## α-quartz SiO2 (space group P3221), Mg on Si's site next to N on O's site, charge 0, spin 1/2, about C1 symmetry, nucleus: O with 2 Si at 1.60 to 1.62 Å, 2.76 Å from the atom with the most spin
PBEsol on HSE06 geometries results
isotropic ¹⁷O hyperfine coupling a: -9.97 MHz
axial ¹⁷O hyperfine coupling b (A∥ = a + 2b): -2.86 MHz
quadrupole coupling eQVzz/h of ¹⁷O: -5.32 MHz
net spin on the atom (in its Voronoi cell): 0.018 electrons

## orthorhombic HfO2 (space group #29), oxygen divacancy (V_O–V_O), charge -1, spin 1/2, on the O site with 4 Hf at a mean 2.18 Å and the O site with 4 Hf at a mean 2.18 Å, about C1 symmetry, nucleus: O with 3 Hf at 2.02 to 2.16 Å, 3.59 Å from the atom with the most spin
PBEsol on HSE06 geometries results
remark: this charge is never the stable one; the electron may be partly the host's own
isotropic ¹⁷O hyperfine coupling a: -10.3 MHz
axial ¹⁷O hyperfine coupling b (A∥ = a + 2b): -2.81 MHz
quadrupole coupling eQVzz/h of ¹⁷O: 1.57 MHz
net spin on the atom (in its Voronoi cell): 0.041 electrons

## rutile TiO2 (space group P42/mnm), Fe on Ti's site, charge 0, spin 2, about D2h symmetry, nucleus: O with 1 Fe at 1.87 Å and 2 Ti at 1.94 to 2.07 Å, 1.87 Å from the atom with the most spin, mean of 4 alike
PBEsol on HSE06 geometries results
isotropic ¹⁷O hyperfine coupling a: -3.69 MHz
axial ¹⁷O hyperfine coupling b (A∥ = a + 2b): 2.93 MHz
quadrupole coupling eQVzz/h of ¹⁷O: -3.67 MHz
net spin on the atom (in its Voronoi cell): 0.109 electrons

## α-Al2O3, As at the O position (As_O), charge 0, spin 1/2, about C2 symmetry, nucleus: O with 4 Al at 1.86 to 2.05 Å, 2.74 Å from the atom with the most spin, mean of 2 alike
DD-PBE0 on HSE06 geometries results
isotropic ¹⁷O hyperfine coupling a: -12.6 MHz
axial ¹⁷O hyperfine coupling b (A∥ = a + 2b): -4.35 MHz
quadrupole coupling eQVzz/h of ¹⁷O: 3.54 MHz
net spin on the atom (in its Voronoi cell): 0.029 electrons

## ZnO, Cu at the Zn position adjacent to a Zn-site vacancy (Cu_Zn–V_Zn), charge -2, spin 1/2, about Cs symmetry, nucleus: O with 1 Cu at 1.82 Å and 2 Zn at 1.88 Å, 1.82 Å from the atom with the most spin
DD-PBE0 on HSE06 geometries results
isotropic ¹⁷O hyperfine coupling a: -23.0 MHz
axial ¹⁷O hyperfine coupling b (A∥ = a + 2b): -20.2 MHz
quadrupole coupling eQVzz/h of ¹⁷O: 4.21 MHz
net spin on the atom (in its Voronoi cell): 0.118 electrons

## m-ZrO2, Ti at the Zr position (Ti_Zr), charge +2, spin 1, about C1 symmetry, nucleus: O with 3 Zr at 2.04 to 2.16 Å, 2.78 Å from the atom with the most spin
HSE06 results
remark: a lower, rearranged state exists
isotropic ¹⁷O hyperfine coupling a: -2.48 MHz
axial ¹⁷O hyperfine coupling b (A∥ = a + 2b): -2.61 MHz
quadrupole coupling eQVzz/h of ¹⁷O: 0.74 MHz
field-gradient asymmetry η: 0.38
net spin on the atom (in its Voronoi cell): 0.028 electrons
net s spin on the atom (in its PAW sphere): 0.001 electrons